Within optB88-vdW//rev-vdW-DF2, the reaction Ir(CH2CHCH2)3* → Ir(CH2CHCH2)2(CH2CHCH)* + H* on Ir(111) precovered with 3.7 NH per nm² (1.61 nm² cell) (remark: the same calculation in rev-vdW-DF2 missed its lab check on clean surfaces' barriers; the layer rearranges into a lower form than its reference; counts from the reactant's rearranged layer; the top may be too high, as its layer is in a higher form than the reactant's; the search may have missed a lower arrangement of the layer; the barrier may be far too high, as the top wasn't joined to the reactant; the barrier may be too low, as DFT didn't follow the whole path; no saddle, as the path falls straight to the products) is found to have an energy of the highest point on the proposed path relative to the adsorbed reactant of 0.82 eV.